Calculated properties

formula; space group; method; total magnetic moment per atom [μB/atom]
LaIr3Ge2; P6/mmm; DFT (r2SCAN); 0.00
As2Te2S; #166; r2SCAN+rVV10; 0.00